Computed values

With SevenNet-l3i5 (machine-learned potential), we obtain for Ti_Nb⁰ in TiNbSi4 (space group Amm2) (30-atom host supercell, chemical potentials taken from the elemental phases) a formation energy of -0.2 eV.